First-principles data

Sn3NiIr2Sc3 (#189)
functional: PBEsol
elastic constant C44: 88.03 GPa
Poisson's ratio (Hill average): 0.289

Mo2TaCN2 (#187)
functional: SevenNet-0 (machine-learned potential)
elastic constant C44: 93.23 GPa
Poisson's ratio (Hill average): 0.355
longitudinal speed of sound in a polycrystal: 7.218 km/s
transverse speed of sound in a polycrystal: 3.418 km/s
elastic Debye temperature: 521.0 K

NiFe4Mn2 (#166)
functional: MEAM (force field)
elastic constant C44: 37.61 GPa
Poisson's ratio (Hill average): 0.370
longitudinal speed of sound in a polycrystal: 5.358 km/s
transverse speed of sound in a polycrystal: 2.433 km/s
elastic Debye temperature: 358.3 K

IrFeCaP2 (#119)
functional: PET-OMat-S (machine-learned potential)
elastic constant C44: 70.35 GPa
Poisson's ratio (Hill average): 0.194
longitudinal speed of sound in a polycrystal: 4.930 km/s
transverse speed of sound in a polycrystal: 3.037 km/s
elastic Debye temperature: 400.7 K

SnGa2Cr12 (#87)
functional: MACE-MPA-0 (machine-learned potential)
elastic constant C44: 102.7 GPa
highest zone-centre vibration of the computed cell: 255.7 cm⁻¹
energy of mixing from Cr4Sn and Cr4Ga in the I4/m structure: 6.593 meV/atom
Poisson's ratio (Hill average): 0.258
longitudinal speed of sound in a polycrystal: 6.163 km/s
transverse speed of sound in a polycrystal: 3.519 km/s

ZnTi5Sb2 (#140)
functional: PET-OMAD-S (machine-learned potential)
elastic constant C44: 41.71 GPa
Poisson's ratio (Hill average): 0.291
longitudinal speed of sound in a polycrystal: 5.406 km/s
transverse speed of sound in a polycrystal: 2.935 km/s
elastic Debye temperature: 378.4 K

SnGe2Si5 (#111)
functional: GFN1-xTB (tight binding)
elastic constant C44: 44.55 GPa
Poisson's ratio (Hill average): 0.302
Vickers hardness (empirical estimate): 5.466 GPa
longitudinal speed of sound in a polycrystal: 5.991 km/s
transverse speed of sound in a polycrystal: 3.192 km/s
elastic Debye temperature: 370.0 K

Al4Cu3 (#166)
functional: PET-OMat-S (machine-learned potential)
elastic constant C44: 46.02 GPa
Poisson's ratio (Hill average): 0.316

Ru5Nb4Ta (#83)
functional: PET-OMAD-S (machine-learned potential)
elastic constant C44: 69.11 GPa
Poisson's ratio (Hill average): 0.397
longitudinal speed of sound in a polycrystal: 5.244 km/s
transverse speed of sound in a polycrystal: 2.170 km/s
elastic Debye temperature: 293.0 K

TiRh5Ga4 (P4/mmm)
functional: PET-OMAD-S (machine-learned potential)
elastic constant C44: 83.91 GPa
Poisson's ratio (Hill average): 0.345
longitudinal speed of sound in a polycrystal: 5.212 km/s
transverse speed of sound in a polycrystal: 2.534 km/s
elastic Debye temperature: 355.4 K

PdTiSi (#189)
functional: PET-MAD-S 1.6 (machine-learned potential)
elastic constant C44: 98.13 GPa
highest zone-centre vibration of the computed cell: 385.6 cm⁻¹
Poisson's ratio (Hill average): 0.290
longitudinal speed of sound in a polycrystal: 6.397 km/s
transverse speed of sound in a polycrystal: 3.481 km/s
elastic Debye temperature: 471.7 K

La2YNi (P4mm)
functional: PET-OMat-S (machine-learned potential)
elastic constant C44: 16.20 GPa
Poisson's ratio (Hill average): 0.303
longitudinal speed of sound in a polycrystal: 3.074 km/s
transverse speed of sound in a polycrystal: 1.635 km/s
elastic Debye temperature: 178.8 K

PdV2 (#129)
functional: PET-OMat-S (machine-learned potential)
elastic constant C44: 48.01 GPa
Poisson's ratio (Hill average): 0.382
longitudinal speed of sound in a polycrystal: 5.332 km/s
transverse speed of sound in a polycrystal: 2.333 km/s
elastic Debye temperature: 324.8 K

Ag12InSn2 (I4/m)
functional: PET-OMat-S (machine-learned potential)
elastic constant C44: 32.37 GPa
highest zone-centre vibration of the computed cell: 132.1 cm⁻¹
energy of mixing from Ag4In and Ag4Sn in the I4/m structure: 2.028 meV/atom
Poisson's ratio (Hill average): 0.405
longitudinal speed of sound in a polycrystal: 3.238 km/s
transverse speed of sound in a polycrystal: 1.295 km/s

Ru2CaO6 (#162)
functional: PBEsol
elastic constant C44: 41.58 GPa
Poisson's ratio (Hill average): 0.317
longitudinal speed of sound in a polycrystal: 5.660 km/s
transverse speed of sound in a polycrystal: 2.928 km/s
elastic Debye temperature: 421.9 K

Nb2La2O5S2 (#139)
functional: SevenNet-0 (machine-learned potential)
elastic constant C44: 18.48 GPa
Poisson's ratio (Hill average): 0.352

Ni6PtFe (#187)
functional: PET-OMat-S (machine-learned potential)
elastic constant C44: 58.26 GPa
Poisson's ratio (Hill average): 0.318
longitudinal speed of sound in a polycrystal: 5.197 km/s
transverse speed of sound in a polycrystal: 2.683 km/s
elastic Debye temperature: 394.9 K

MgZnSe2 (P3m1)
functional: PET-OMat-S+D3(BJ) (machine-learned potential)
elastic constant C44: 14.46 GPa
Poisson's ratio (Hill average): 0.346

Co3Rh (#123)
functional: MACE-MPA-0 (machine-learned potential)
elastic constant C44: 142.4 GPa
Poisson's ratio (Hill average): 0.288
longitudinal speed of sound in a polycrystal: 6.012 km/s
transverse speed of sound in a polycrystal: 3.281 km/s
elastic Debye temperature: 476.7 K

Cd5SSe3Te (#160)
functional: PBEsol
elastic constant C44: 13.00 GPa
Poisson's ratio (Hill average): 0.365
longitudinal speed of sound in a polycrystal: 3.558 km/s
transverse speed of sound in a polycrystal: 1.642 km/s
elastic Debye temperature: 180.3 K

AlFe2Ti3 (#123)
functional: EAM (force field)
remark: doubtful: it relaxed to a cell whose proportions differ from the given one's by over 8%
elastic constant C44: 57.88 GPa
Poisson's ratio (Hill average): 0.338
longitudinal speed of sound in a polycrystal: 4.973 km/s
transverse speed of sound in a polycrystal: 2.462 km/s
elastic Debye temperature: 331.7 K

Sn3Pd2PtY3 (#189)
functional: PET-MAD-S 1.6 (machine-learned potential)
elastic constant C44: 55.60 GPa
Poisson's ratio (Hill average): 0.286
longitudinal speed of sound in a polycrystal: 4.193 km/s
transverse speed of sound in a polycrystal: 2.296 km/s
elastic Debye temperature: 273.1 K

CaLa2Pd2 (P4/mbm)
functional: PET-OMAD-S (machine-learned potential)
elastic constant C44: 23.67 GPa
Poisson's ratio (Hill average): 0.362
longitudinal speed of sound in a polycrystal: 3.404 km/s
transverse speed of sound in a polycrystal: 1.582 km/s
elastic Debye temperature: 178.7 K

Zn3Rh2IrZr3 (#189)
functional: PET-OMAD-S (machine-learned potential)
elastic constant C44: 67.17 GPa
Poisson's ratio (Hill average): 0.358
longitudinal speed of sound in a polycrystal: 4.648 km/s
transverse speed of sound in a polycrystal: 2.186 km/s
elastic Debye temperature: 288.8 K

Zn6Pt3Sr2 (#189)
functional: PET-OMat-S (machine-learned potential)
elastic constant C44: 18.72 GPa
Poisson's ratio (Hill average): 0.333
longitudinal speed of sound in a polycrystal: 3.234 km/s
transverse speed of sound in a polycrystal: 1.617 km/s
elastic Debye temperature: 197.6 K

Co4PtNi2 (R3m)
functional: EAM (force field)
elastic constant C44: 56.68 GPa
Poisson's ratio (Hill average): 0.344
longitudinal speed of sound in a polycrystal: 4.815 km/s
transverse speed of sound in a polycrystal: 2.346 km/s
elastic Debye temperature: 346.1 K

TaNbC2 (R3m)
functional: PET-OMAD-S (machine-learned potential)
elastic constant C44: 181.7 GPa
Poisson's ratio (Hill average): 0.241
longitudinal speed of sound in a polycrystal: 6.971 km/s
transverse speed of sound in a polycrystal: 4.074 km/s
elastic Debye temperature: 601.6 K

In4AuRh (#123)
functional: SevenNet-0 (machine-learned potential)
elastic constant C44: 14.78 GPa
Poisson's ratio (Hill average): 0.397
longitudinal speed of sound in a polycrystal: 3.179 km/s
transverse speed of sound in a polycrystal: 1.313 km/s
elastic Debye temperature: 154.7 K

Ta4Mo3 (R-3m)
functional: SevenNet-l3i5 (machine-learned potential)
elastic constant C44: 47.41 GPa
Poisson's ratio (Hill average): 0.398
longitudinal speed of sound in a polycrystal: 4.535 km/s
transverse speed of sound in a polycrystal: 1.864 km/s
elastic Debye temperature: 243.9 K

CuAgCaSi2 (#119)
functional: PET-OMat-S (machine-learned potential)
elastic constant C44: 52.32 GPa
Poisson's ratio (Hill average): 0.277
longitudinal speed of sound in a polycrystal: 5.317 km/s
transverse speed of sound in a polycrystal: 2.953 km/s
elastic Debye temperature: 374.5 K

IrHfCa (#129)
functional: PET-OMat-S (machine-learned potential)
elastic constant C44: 15.62 GPa
Poisson's ratio (Hill average): 0.356
longitudinal speed of sound in a polycrystal: 3.237 km/s
transverse speed of sound in a polycrystal: 1.529 km/s
elastic Debye temperature: 176.0 K

NiPdCoFe (#99)
functional: PET-OMat-S (machine-learned potential)
elastic constant C44: 106.0 GPa
Poisson's ratio (Hill average): 0.295
longitudinal speed of sound in a polycrystal: 5.382 km/s
transverse speed of sound in a polycrystal: 2.901 km/s
elastic Debye temperature: 417.3 K